DFT results

HSE06 run on MgRuO4, (001) film, about 8 Å thick ({101} on the underlying tetragonal axes), with Se for the outermost O finished: maximum atom-resolved spin moment = 1.109 μ_B
BLYP run on cubic TaRhCoZn (space group F-43m) finished: net spin moment = 0.17 μB per atom